DFT results

We ran SevenNet-0 (machine-learned potential) on AlGaSb2 in No. 160 and found that its cell volume per atom is 30.2 Å³/atom.